r2SCAN meta-GGA gives HfNb4N5 [C2/m] a formation energy per atom of -1.36 eV/atom. r2SCAN meta-GGA predicts that the lead cadmium selenide Pb3CdSe4 [P4/mmm] has a formation energy per atom of -0.64 eV/atom. DFT (PBEsol) predicts that Cu2ZnSiTe3S [Pc] has a formation energy per atom of -0.22 eV/atom. r2SCAN+rVV10 gives CoNi2InSb [P3m1] a formation energy per atom of 0.04 eV/atom.